We ran HSE06 on KAuTe (space group P63/mmc) and found that its theoretical VBM–CBM gap is 0.00 eV.
We ran r2SCAN+rVV10 on MgAg4 (space group P21/m) and found that its volume is 17.1 A^3/atom.
We ran PBEsol+DMFT at 600 K with a fixed double counting on Pd3CoS4 (space group No. 84) (double counting: fixed, bands: pbesol, kelvin: 600) and found that its spectral weight on magnetic ions normalised to the total at the poorer edge of the DMFT energy gap, assigned 0 if there is no gap or a broad band sets it is 27 %.
We ran r2SCAN on Nb3Mn2C (space group P4132) and found that its largest atomic magnetic moment is 3.61 μB, its magnetization is 0.00 T, its unsigned degree of spin polarisation at E_F is 0.00 % and its FM stabilisation energy against the most favourable competing order is -142 meV per magnetic atom.
When Pd3Ni3Si2B (space group No. 189) is calculated with r2SCAN (remark: the crystal is unstable), the reaction energy for release of solid Ni is -0.97 eV per Ni atom.
When MoMn2O6 (space group No. 162) is calculated with r2SCAN+U, the net spin moment is 0.00 μB/atom.
When SbTe3 (space group No. 63) is calculated with r2SCAN+rVV10, the net spin moment is 0.00 μB/atom.
When Zn2TiMoN4 (space group R-3m) is calculated with r2SCAN, the net spin moment is 0.00 μB/atom.
We ran PBEsol+DMFT at 600 K with a fixed double counting on Co3Fe3LiAsP3 (space group No. 187) (double counting: fixed, kelvin: 600) and found that its spectral weight on magnetic ions normalised to the total at the poorer edge of the DMFT energy gap, assigned 0 if there is no gap or a broad band sets it is 0.00 %.
We ran r2SCAN+rVV10 on CrIn2Te6 (space group No. 2) and found that its volume is 32.5 A^3/atom.
We ran r2SCAN+rVV10 on Al4Cd7YbAs4S8 (space group No. 160) and found that its shear elastic modulus is 18 GPa and its modulus of elasticity in tension is 51 GPa.
We ran PBEsol+DMFT at 600 K with a fixed double counting, paramagnetic on TiTe3 (space group P21/m) and found that its energy gap from paramagnetic DMFT is 0.0 eV, its DMFT mass enhancement is 1.08, its γ_DMFT per f.u. is 4.2 mJ/(mol K²), its instantaneous local moment from dynamical mean-field theory is 1.59 μB and its DMFT local moment m_loc on long timescales is 0.06 μB.
We ran r2SCAN on MnCo2B4 (space group Immm) and found that its largest atomic magnetic moment is 2.43 μB, its magnetization is 0.00 T, its unsigned degree of spin polarisation at E_F is 0.00 % and its FM stabilisation energy against the most favourable competing order is -84 meV per magnetic atom.
We ran r2SCAN on the Li5BO4 (021) surface (space group No. 59) and found that its ionization potential is 3.51 eV.
When InTiSrSi2 (space group No. 129) is calculated with r2SCAN (remark: the magnetic order is undecided), the largest atomic magnetic moment is 0.61 μB, the magnetization is 0.00 T, the unsigned degree of spin polarisation at E_F is 0.00 % and the FM stabilisation energy against the most favourable competing order is -3 meV per magnetic atom.
We ran r2SCAN+U on Ga7Fe21O40 (space group No. 5) and found that its volume is 10.8 A^3/atom.
We ran r2SCAN on WTeO6 (space group No. 74) and found that its net spin moment is 0.00 μB/atom.
When Mg2Sr2SiN4 (space group No. 2) is calculated with r2SCAN, the theoretical VBM–CBM gap is 1.51 eV.
We ran r2SCAN+rVV10 on Cu2CoSe3 (space group P321) and found that its density ρ is 6.69 g/cm³, its energy relative to the most stable decomposition products is 40 meV per atom, its crystal binding energy relative to isolated atoms is 3.81 eV per atom and its D(E_F) is 0.37 per eV per atom.
We ran r2SCAN on NbCo2Si (space group No. 8) and found that its formation enthalpy is -0.41 eV per atom.
When InZn2AgSe4 (space group No. 156) is calculated with HSEsol, the theoretical VBM–CBM gap is 1.27 eV.
When W2TiO7 (space group No. 119) is calculated with HSE06+D3, the volume is 12.4 A^3/atom.
When Sc2FeCuO5 (space group No. 194) is calculated with r2SCAN+U, the volume is 12.0 A^3/atom.
When Be9Co2Ge (space group No. 115) is calculated with r2SCAN, the net spin moment is 0.00 μB/atom.
We ran r2SCAN+rVV10 on ZrPb3O5 (space group No. 29) and found that its volume is 17.1 A^3/atom.
We ran r2SCAN on Mo4TaC (space group No. 99) and found that its formation enthalpy is -0.22 eV per atom.
When a (100) slab of BaMo3O10 (barium trimolybdate) (space group No. 14) is calculated with r2SCAN, the E_surf is 0.22 J/m².
When MgFe4O5 (space group C2221) is calculated with r2SCAN+U, the density ρ is 4.63 g/cm³ and the energy relative to the most stable decomposition products is 57 meV per atom.
We ran r2SCAN with spin-orbit coupling on ordered spinel lithium pentaferrite and found that its magnetostriction constant λ_100 (r2SCAN) is -7 ppm, its magnetostriction constant λ_111 (r2SCAN) is -2 ppm and its polycrystalline magnetostriction λ_s (r2SCAN) is -4 ppm.
When La2Mg3N4 (space group C2/c) is calculated with r2SCAN, the net spin moment is 0.00 μB/atom.
When CrScBa2N4 (space group No. 2) is calculated with r2SCAN, the net spin moment is 0.00 μB/atom.
When Y2TiN2 (space group Pnma) is calculated with r2SCAN, the theoretical VBM–CBM gap is 0.00 eV.